Simulation summary

Calculations on MgYAu2 (space group P4/mmm) with r²SCAN yield a formation enthalpy of -0.78 eV/atom.
With vdW-DF3-opt1, we obtain for Rh5Pt3 (space group P4/mmm) (remark: doubtful: it includes the strain energy of another functional's geometry) a formation enthalpy of -0.01 eV/atom.
With r2SCAN+rVV10, we obtain for GaPbIO6 (space group P312) a formation enthalpy of -1.18 eV/atom.
With r2SCAN+D3(BJ), we obtain for AgGaP2Se6 (space group C2) a formation enthalpy of -0.27 eV/atom.
Calculations on Cs4Se2Te3S (space group P1) with MACE-MPA-0 (machine-learned potential) yield a formation enthalpy of -0.80 eV/atom.
With r²SCAN, we obtain for ZnWN2 (space group P63mc) a formation enthalpy of -0.45 eV/atom.
With r2SCAN+D3(BJ), we obtain for a two-dimensional structure of ZrSnSSe3 (space group Pmn21) (number of layers: 1) a formation enthalpy of -0.93 eV/atom.
With mBEEF, we obtain for Sr2Pt2Sn (space group C2/c) (remark: doubtful: it includes the strain energy of another functional's geometry) a formation enthalpy of -0.94 eV/atom.
Calculations on RhNi3 (space group I4/mmm) with vdW-DF2 (remark: doubtful: it includes the strain energy of another functional's geometry) yield a formation enthalpy of 0.12 eV/atom.
With PET-OMat-S (machine-learned potential), we obtain for Ta2VSi2 (space group P4/mbm) a formation enthalpy of -0.54 eV/atom.
With r²SCAN, we obtain for Y6SbP2S3 (space group C2/m) a formation enthalpy of -2.03 eV/atom.
With MACE-MPA-0 (machine-learned potential), we obtain for ScHfRhCo (space group F-43m) a formation enthalpy of -0.66 eV/atom.
With r²SCAN, we obtain for Mn4AlFeCo2C8 (space group C2) (remark: doubtful) a formation enthalpy of 0.47 eV/atom.
With HSE06, we obtain for RbK2I3 (space group Immm) a formation enthalpy of -1.70 eV/atom.
Calculations on Zr3Ti3CoSe2 (space group P-62m) with HSE06 yield a formation enthalpy of -0.76 eV/atom.
With r²SCAN, we obtain for SrCaAuAg (space group F-43m) a formation enthalpy of -0.51 eV/atom.